Within PBEsol, ZrO2 + 6.25 at.% Sm (cation basis), orthorhombic Pbca, antipolar, with 1.56% of O sites empty to balance the dopant charge (zero external stress, random alloy modelled by one Zr30Sm2O63 SQS) (remark: not checked against measurements) is found to have a shortest edge of the pseudocubic cell of 5.045 Å, a middle edge of the pseudocubic cell of 5.106 Å and a longest edge of the pseudocubic cell of 5.266 Å. pseudomorphic palladium on copper (111) was studied in r²SCAN+rVV10 (remark: this method missed its lab check on wetting; this method wrongly makes the bulk metal magnetic), where its energy per atom to add monolayer 1 from the unstrained bulk metal (negative if it wets) equals 0.00 eV, its energy per atom to add monolayer 2 from the unstrained bulk metal equals 0.42 eV, its energy per atom to add monolayer 3 from the unstrained bulk metal equals 0.30 eV and its change in surface energy from the first monolayer, against the bulk metal equals 0.00 J/m². Within HSE06 on r²SCAN+rVV10 geometries, polar orthorhombic Hf0.5Zr0.5O2 (space group 29) with cation-site La at 6.25% and compensating O vacancies on 1.56% of the O sublattice (in-plane lattice fixed to the polar phase's (001) plane at +1% biaxial strain, most stable orientation of this phase, one Hf15Zr15La2O63 special quasirandom structure) (remark: not checked against measurements) is found to have a theoretical band gap (counting any defect levels) of 5.02 eV. the aqueous cleavage of the Si-O bond of SiF3-OPO(OH)2 (a cluster model of phosphosilicate glass) by water (helped by H3PO4) (1 M etchant, 3 more waters treated explicitly, associative channel) was studied in ωB97M-V/SMD//B3LYP-D4 (remark: this method missed its lab check), where its Gibbs energy of the reactant complex relative to the separated reactants (25 °C) equals 1.3 kJ/mol, its Gibbs energy of the first transition state relative to the separated reactants (Si-O forms, 25 °C) equals 4.1 kJ/mol, its Gibbs energy of the first intermediate relative to the separated reactants (adduct, 25 °C) equals -17.6 kJ/mol, its Gibbs energy of the second transition state relative to the separated reactants (H transfer, 25 °C) equals -2.9 kJ/mol, its Gibbs energy of the second intermediate relative to the separated reactants (adduct, 25 °C) equals -29.2 kJ/mol and its Gibbs energy of the third transition state relative to the separated reactants (Si-O breaks, 25 °C) equals -4.8 kJ/mol. Within rev-vdW-DF2, an adlayer of Me-amd on Ru(0001) (1.02 nm² cell, Me-amd: N,N'-dimethylacetamidinate) (remark: a forced packing, past saturation) is found to have a work function (4.9 per nm²) of 3.59 eV, a mean Bader charge per adsorbate (4.9 per nm²) of -0.44 e, a work function (5.9 per nm²) of 4.12 eV and a mean Bader charge per adsorbate (5.9 per nm²) of -0.35 e. the cleavage of an isolated Si(NH2)⁺ ion into NH2⁺ and a neutral silicon atom was studied in ωB97M-V//ωB97X-D3(BJ) (remark: not checked against measurements), where its dissociation energy at 0 K equals 8.91 eV. Within scalar-relativistic r²SCAN, an isolated system of one neutral aluminum atom and one neutral osmium atom (lowest-energy state found, with respect to the isolated atoms) (remark: not checked against measurements; lacks spin-orbit coupling, which matters here) is found to have an interaction energy (1.5 Å apart) of 10.53 eV, an interaction energy (1.6 Å apart) of 5.769 eV, an interaction energy (1.8 Å apart) of 0.111 eV, an interaction energy (2 Å apart) of -2.160 eV and an interaction energy (2.2 Å apart) of -3.002 eV. The band of the O-H stretch of weakly hydrogen-bonded OH bonded to Si (one mode per cell) at the reacting site before the step O-H* + Hf(NEtMe)4 → O-Hf(NEtMe)3* + HNEtMe on hydroxylated α-cristobalite SiO2(101) (single silanols, 4.9 OH/nm²) (simulation cell of 1.6 nm²) was studied in PBEsol (remark: not checked against measurements; rough, from few k-points), where its infrared intensity (per cell, summed over both in-plane directions) equals 540 km/mol.